DFT results

compound, system, functional, remark, "free energy of activation ΔG_act (25 °C, max. rise from reactants or any prior minimum) [kJ/mol]", base-10 logarithm of the per-bond Eyring rate in s⁻¹ at 25 °C and an etchant concentration of 1 mol L⁻¹
"reaction in which OH⁻ cleaves the Ti–N bond of Ti(OH)3-NHTi(OH)3, a model fragment of an oxidised titanium nitride surface, in an aqueous medium", "with 3 extra water molecules treated explicitly, 1 mol L⁻¹ etchant, via hydrolysis", r²SCAN-D4/SMD//B3LYP-D4, "this method missed its lab check; the metal has fewer neighbors than in many solids, so may react far more easily than its film; the metal may hold too few waters; ωB97M-V's barriers on metals are below measured ones; forms with a further bridge, which can be much lower, were left out", 5.7, 11.8
the aqueous oxidation of the Si-Si bond of SiH(SiH3)F-SiH3 (a cluster model of silicon) by H2O2, "3 further explicit waters, etchant at 1 mol/L, multistep oxidation", r²SCAN-D4/SMD//B3LYP-D4, this method missed its lab check, 37.3, 6.3